Calculated properties

Crystal & Symmetry & System & Method & Result \\
\hline
hexagonal IrSb & P6$_{3}$/mmc & compare: mixture & BEEF-vdW against the same mixture & energy in BEEF-vdW above the mixture of its competing phases 92 meV per atom \\
tetragonal ReAl & P4/nmm & - & phonons alone in r²SCAN, at 300 K & mean free path of electrons at 300 K in r2SCAN 14.6 nm \\
rhombohedral CoSc(BO$_{3}$)$_{2}$ & R32 & - & HSE & theoretical band gap 3.90 eV \\
trigonal NaAgPdCl$_{6}$ & P312 & - & r²SCAN & density-of-states mass of the electrons 1.559 mₑ; electron mass in the lightest direction 1.07 mₑ; electron mass in the heaviest direction 1.099 mₑ; electrons' distance to the next band at their edge 0.39 eV; density-of-states mass of the holes 1.499 mₑ; hole mass in the lightest direction 0.942 mₑ \\
NaLiCl2 & Fd-3m & - & r²SCAN+rVV10 & density 2.21 g/cm³; energy above competing phases 15 meV/atom; cohesive energy 3.47 eV/atom \\
half-Heusler NbIrSn & - & - & PBEsol, at 300 K with vibrations & volume at 300 K with vibrations by PBEsol 19.67 Å³ per atom \\
trigonal TlInSiF$_{6}$ & P3m1 & - & HSE & theoretical least direct gap 5.02 eV; theoretical band gap with spin-orbit coupling 4.66 eV \\
La3PtCd5 & P-62m & - & GGA-PBEsol & volume 25.0 Å³ per atom \\
monoclinic PdPtGe$_{2}$Se$_{2}$ & P2$_{1}$ & - & r²SCAN+rVV10 & volume 18.4 Å³ per atom \\
orthorhombic CsBi$_{3}$S$_{5}$ & Pnma & - & r²SCAN+rVV10 & static permittivity 34.6 \\
monoclinic Cu$_{4}$Mg$_{3}$Ta$_{2}$O$_{10}$ & C2/m & element: O & r²SCAN, with a core hole & mean O 1s binding energy with a core hole 530.24 eV; range of the O 1s binding energies over the sites 0.27 eV \\
tetragonal CaIn$_{2}$Te & I4/mmm & substrate: InAs(001) & r²SCAN+rVV10 & strain at the best simple match to InAs(001) 1.6 %; strain at the best match to InAs(001) that keeps its symmetry 1.6 %; strain at the best simple match to InAs(001) that keeps its symmetry 1.6 %; smallest cell that fits InAs(001) within 2% 18 Å² \\